First-principles data

At the GGA-PBEsol level, monoclinic Ca$_2$Sb$_2$O$_7$ (calcium pyroantimonate) (space group P2$_1$) shows an E$_{form}$ of -2.11 eV/atom.
At the GGA-PBEsol level, hexagonal Al2 Cd3 Sr1 (space group P6/mmm) shows a cell volume per atom of 22.8 Å^3/atom.